Simulation summary

Interstitial Au at the perfect 60° dislocation in Si in Fd-3m (Burgers vector 1/2⟨110⟩, line along ⟨110⟩, glide plane (111), core structure: glide set, with a 5/7 ring and its core atoms paired along the line, one defect per 15.4 Å of line) was studied in DFT-r2SCAN, where its shortest interatomic distance from Au in the bulk crystal (charge state +1) equals 2.45 Å and its Löwdin partial charge of Au in the bulk for the +1 charge state equals 0.77 e.